Computed values

Calculations on H_i near the HfO₂/GaN(0001) interface (interface 1: amorphous HfO₂ on the (0001) Ga-terminated face of GaN, site 1.3 Å into the HfO₂, bonded to 1 O at q = +1, to 2 Hf at q = -1) with TASK (remark: one site in one model; a metastable level in HSE06; includes a wider rearrangement of the stack; the H stays a proton, with its electrons on the stack's own atoms; not converged with the cell's size; the same calculation in HSE06 missed its lab check) yield a 0/-1 CTL relative to the GaN VBM of 1.35 eV.

With r²SCAN, we obtain for near-interfacial nitrogen vacancy in the Al₂O₃/GaN(0001) system (d = 1.5 Å into GaN, interface 1: Ga-polar GaN(0001)/Al₂O₃) (remark: one site in one model; a metastable level in HSE06; the defect moves or rebonds away from this site; includes a wider rearrangement of the stack; the same calculation in HSE06 missed its lab check) a +3/+2 CTL relative to the GaN VBM of 1.79 eV.

Calculations on O interstitial near SiO₂ on both polar faces of GaN (5.1 Å into the GaN from interface 2, the N face, (000-1), of GaN against SiO2, bonded to 4 Ga at charge +2, bonded to 3 Ga at charge -2) with HSE06 (remark: one site in one model; this method missed its lab check) yield a 0/-2 CTL relative to the GaN VBM of 2.86 eV, a thermodynamic transition level (0/-2), energy below the conduction band edge of GaN of 0.36 eV, a 0/-2 trap level above the valence band edge of amorphous SiO₂ of 3.93 eV and a CTL (0/-2) depth below the a-SiO₂ CBM of 3.54 eV.

Calculations on near-interface V_Ga, fully strained (pseudomorphic) Al₀.₂₅Ga₀.₇₅N on GaN(0001) (1.6 Å into the GaN from interface 2 (N-face (0001̄) GaN against Al₀.₂₅Ga₀.₇₅N), site bonded to 4 N) with TASK (remark: one site in one model; a metastable level in HSE06; a broken-symmetry spin state; the same calculation in HSE06 missed its lab check) yield a +1/0 CTL relative to the GaN VBM of 0.04 eV.